Computed values

Si(100)-(2×1), with one NH2 and one H on each dimer, and every NH2 on the same side of the row, reaction N-H* + AlMe3 → N-AlMe2* + CH4 (first ligand exchange), 1.18 nm² cell
functional: transition-state theory on HSE06-D3(BJ)//r2SCAN+rVV10 with a CCSD(T) cluster correction
remark: r2SCAN+rVV10 missed its lab check on barriers
log_10 r for barrier crossing from the gas phase (r in s⁻¹ per unoccupied site, p = 1 Torr, T = 300 °C): 0.3
log_10 r for barrier crossing from the gas phase (r in s⁻¹ per unoccupied site, p = 1 Torr, T = 400 °C): 0.2
log10 of the rate constant (s⁻¹) for reaction from the adsorbed state at 100 °C: -3.5
log10 of the rate constant (s⁻¹) for reaction from the adsorbed state at 200 °C: -0.1
log10 of the rate constant (s⁻¹) for reaction from the adsorbed state at 300 °C: 2.2
log10 of the rate constant (s⁻¹) for reaction from the adsorbed state at 400 °C: 3.8

α-cristobalite SiO₂(101) surface with a single-silanol density of 4.9 nm⁻², reaction O-H* + HfBr4 → O-HfBr3* + HBr (first ligand exchange), 1.63 nm² slab cell
functional: transition-state theory on RPBE//r2SCAN+rVV10
remark: r2SCAN+rVV10 missed its lab check on barriers; a lower path may exist
lg(r/s⁻¹) per free surface site, gas → TS, 1 Torr, 100 °C: -12.2
lg(r/s⁻¹) per free surface site, gas → TS, 1 Torr, 200 °C: -9.8
lg(r/s⁻¹) per free surface site, gas → TS, 1 Torr, 300 °C: -8.2
lg(r/s⁻¹) per free surface site, gas → TS, 1 Torr, 400 °C: -7.0

otherwise H-saturated Ge(110), reaction SiHCl3(g) → SiHCl2* + Cl* (dissociative adsorption) at two bonded surface atoms (bare Ge and bare Ge), 1.36 nm² slab cell
functional: transition-state theory on HSE06-D3(BJ)//r2SCAN+rVV10
remark: r2SCAN+rVV10 missed its lab check on barriers
lg(r/s⁻¹) per free surface site, gas → TS, 1 Torr, 300 °C: 0.5
lg(r/s⁻¹) per free surface site, gas → TS, 1 Torr, 400 °C: 0.6
lg(r/s⁻¹) per free surface site, gas → TS, 1 Torr, 500 °C: 0.7
log10 of the rate constant in s⁻¹ from the adsorbed state at 300 °C: 7.5
log10 of the rate constant in s⁻¹ from the adsorbed state at 400 °C: 8.1
log10 of the rate constant in s⁻¹ from the adsorbed state at 500 °C: 8.6

strained Si₀.₅Ge₀.₅(001)-(2×1):H, lattice-matched in plane to Si (−2.0%), with the reaction site excluded from the H coverage, reaction Ge2H6(g) → GeH3* + GeH3* (dissociative adsorption) at the two atoms of one dimer (bare Ge and bare Ge), 2.36 nm² slab cell
functional: transition-state theory on HSE06-D3(BJ)//r2SCAN+rVV10
remark: r2SCAN+rVV10 missed its lab check on barriers; one random arrangement of the alloy
lg(r/s⁻¹) per free surface site, gas → TS, 1 Torr, 400 °C: -1.2
lg(r/s⁻¹) per free surface site, gas → TS, 1 Torr, 600 °C: -0.6
lg(r/s⁻¹) per free surface site, gas → TS, 1 Torr, 800 °C: -0.1
lg(r/s⁻¹) per free surface site, gas → TS, 1 Torr, 1000 °C: 0.2
log10 of the rate constant in s⁻¹ from the adsorbed state at 400 °C: 4.9
log10 of the rate constant in s⁻¹ from the adsorbed state at 600 °C: 6.6

AlN(10-10), with one NH2 on each top Al and one H on each top N, reaction N-AlMe(OiPr)* + N → N-Al(OiPr)(CH2)* + NH (hydrogen abstraction by a radical; following N-H* + AlMe2(OiPr) → N-AlMe(OiPr)* + CH4; the grafted Al is bonded to one N and one NH2 of the surface), 0.93 nm² cell
functional: transition-state theory on rev-vdW-DF2//r2SCAN+rVV10
remark: not checked against measurements; the products lie above the transition state
log_10 r for barrier crossing from the gas phase (r in s⁻¹ per unoccupied site, p = 1 Torr, T = 100 °C): 0.3
log_10 r for barrier crossing from the gas phase (r in s⁻¹ per unoccupied site, p = 1 Torr, T = 200 °C): 1.2
log_10 r for barrier crossing from the gas phase (r in s⁻¹ per unoccupied site, p = 1 Torr, T = 300 °C): 1.9
log_10 r for barrier crossing from the gas phase (r in s⁻¹ per unoccupied site, p = 1 Torr, T = 400 °C): 2.3
log10 of the rate constant (s⁻¹) for reaction from the adsorbed state at 100 °C: 5.1
log10 of the rate constant (s⁻¹) for reaction from the adsorbed state at 200 °C: 6.7